At the r2SCAN on HSE06 geometries level, rhenium incorporated on the aluminum sublattice in w-AlN (charge +2, spin 1, about C3v symmetry, nucleus: N with 4 Al at 1.89 to 1.99 Å, 2.84 Å from the atom with the most spin) (remark: in a test radical the isotropic part was over 25% off the all-electron value) shows an isotropic ¹⁴N hfcc of -0.52 MHz and a nitrogen-14 anisotropic hyperfine parameter (A∥ − a)/2 of 0.08 MHz.